Calculated properties

We ran PBEsol on the Ni-Rh-Cu compound Ni4Rh5Cu (P4/mmm, no. 123) and found that its atomic volume is 12 Å³/atom.
We ran PET-OMat-S (machine-learned potential) on Cd5S2SeTe2 (I4mm) (at 2 GPa) and found that its atomic volume is 24 Å³/atom.